Task: estimate the DFT-PBEsol result for a neutral As self-interstitial (As_{i}) in AsBiCs2Sr2 (P4mm) (24 atoms per supercell).
Answer: total spin magnetic moment of the cell 1 μ_B and maximum spin magnetic moment on a single atom 0.175 μ_B

Task: estimate the DFT-r2SCAN result for substitutional Nb on the Pb site (Nb_{Pb}) in rock-salt lead telluride (Fm-3m) (1 in every 16 substituted).
Answer: total spin magnetic moment of the cell 3 μ_B and maximum spin magnetic moment on a single atom 2.380 μ_B

Task: estimate the DFT-PBEsol result for substitutional Se on the Ni site (Se_{Ni}) in spinel nickel germanate (25% Se substitution) (remark: doubtful).
Answer: total spin magnetic moment of the cell 0.243 μ_B and maximum spin magnetic moment on a single atom 0.071 μ_B

Q: What does DFT-HSE06 give for Sc substituting for Hf in HfZrO4 (I41md) (1 in 4)?
A: The total spin magnetic moment of the cell is 1 μ_B.